Calculated properties

With PET-MAD-S 1.6 (machine-learned potential), we obtain for AuCoTe2 in P63/mmc a Voigt–Reuss–Hill shear modulus of 21.47 GPa, an isotropic Young's modulus in the Voigt–Reuss–Hill (VRH) scheme of 58.70 GPa, a C11 of 91.23 GPa, a C12 of 38.19 GPa, a C13 of 55.86 GPa and a C33 of 262.6 GPa.
With rVV10, we obtain for ordered HfS0.5Se1.5 in P-3m1, no. 164 an electron band mass of 0.45 m_0.